Calculated properties

Task: estimate the r²SCAN result for Y2ZrAl6 (P6/mmm).
Answer: density 4.016 g/cm³, average nearest-neighbor distance 2.748 Å, a-axis length 7.793 Å, cell parameter along the c axis 3.387 Å and mean distance d_avg of the 14 nearest atoms from the Y site 3.152 Å

Q: What does optB88-vdW give for RhCu3 (I4/mmm)?
A: The average DOS within approximately ±0.2 eV of the Fermi level is 0.676 states/eV per atom and the mean Fermi velocity ⟨vF⟩ is 2.109 10⁵ m/s.

Task: estimate the HSE result for Na2CoO2 (R-3m).
Answer: maximum local spin moment 2.889 μB

Q: What does HSE give for tetragonal MoB (under biaxial strain of +1.6% in the (100) plane)?
A: The average DOS within approximately ±0.2 eV of the Fermi level is 0.265 states/eV per atom, the elastic strain energy is 10.99 meV atom⁻¹ and the mean in-plane stress (negative in compression) is 10.62 GPa.

Task: estimate the HSE result for LiBa4CuC2O10 (I-42m) (-0.75% uniaxial strain parallel to [100]).
Answer: frequency of the lowest Γ-point optical mode (negative values denote imaginary frequencies) 47.86 cm^-1

Task: estimate the GGA-PBEsol result for RbCrSe2 (I-4m2) (remark: without LO-TO splitting).
Answer: highest Γ-point phonon frequency 266 cm^-1

Task: estimate the GGA-PBEsol result for Hg2AlGa3Se4 (Cm).
Answer: density 5.969 g/cm³, a-axis length 22.02 Å, unit-cell edge length b 3.734 Å, cell parameter along the c axis 6.474 Å, conventional unit-cell parameter β 94.92 ° and mean separation ⟨d⟩ between gallium and its 4 closest neighbors 2.461 Å

Q: What does r2SCAN+SOC give for YPd5Te (P4/mmm)?
A: The volume is 18.3 Å^3/atom.

Q: What does GGA-PBEsol give for TaV3O10 (P1)?
A: The heat of formation is -2.44 eV/atom.

Q: What does SCAN+rVV10 give for Pt5Rh (P-62m)?
A: The heat of formation is 0.05 eV/atom.

Q: What does LAK give for AlGe2Sb (I-42d)?
A: The calculated smallest direct gap is 0.554 eV.

Q: What does HSE give for HfZrN2 (P4/mmm) (remark: doubtful: it includes the strain energy of another functional's geometry)?
A: The heat of formation is -1.81 eV/atom.

Task: estimate the M06-SX result for SrPt2ZnCd (I-4m2).
Answer: calculated energy band gap 0.00 eV

Q: What does GGA-PBEsol give for SrNb2Se6 (C2/m) (remark: without LO-TO splitting)?
A: The highest Γ-point phonon frequency is 298 cm^-1.

Q: What does SevenNet-l3i5 (machine-learned potential) give for LaYCu2O4 (P-6m2) (2/2 superlattice)?
A: The polycrystalline shear modulus in the Voigt-Reuss-Hill approximation is 26.71 GPa, the Hill-averaged Young's modulus is 73.96 GPa and the νH is 0.385.

Task: estimate the DFT-LDA result for Ge9Si (I-4).
Answer: θD from the mean sound velocity 387.1 K

Q: What does HSEsol give for Hg2Mn2S3Te (Pm) (on the lattice of Pb2Mn2S3Te)?
A: The calculated smallest direct gap is 0.754 eV and the maximum local spin moment is 4.431 μB.

Q: What does r2SCAN+D4 give for MgCd3Hg2Te6 (P3m1)?
A: The harmonic mean of the directional hole effective masses is 0.151 mₑ.

Task: estimate the HSE result for TlAsTe2 (R3m).
Answer: volume 31.0 Å^3/atom

Task: estimate the PBEsol+D3(BJ)-ATM result for Cd4SSe2Te (P-4m2).
Answer: harmonic mean of the directional hole effective masses 0.157 mₑ, polycrystalline shear modulus in the Voigt-Reuss-Hill approximation 14.54 GPa, Hill-averaged Young's modulus 40.13 GPa, C11 81.88 GPa and C12 37.00 GPa

Q: What does DFT-LDA give for α-TiCr2 (under biaxial strain of +3% in the (001) plane)?
A: The average DOS within approximately ±0.2 eV of the Fermi level is 0.575 states/eV per atom, the elastic strain energy is 19.57 meV atom⁻¹ and the mean in-plane stress (negative in compression) is 7.720 GPa.

Q: What does MS-PBEl give for Ge (Cmcm)?
A: The average DOS within approximately ±0.2 eV of the Fermi level is 0.442 states/eV per atom and the mean Fermi velocity ⟨vF⟩ is 14.16 10⁵ m/s.

Q: What does r²SCAN give for Cu2InGaO4 (P-6m2) (remark: without LO-TO splitting)?
A: The highest Γ-point phonon frequency is 740 cm^-1.

Q: What does HSE give for Sr2AuCoSi2 (P-4m2) (remark: not the ground state; doubtful: it includes the strain energy of another functional's geometry)?
A: The heat of formation is -0.40 eV/atom.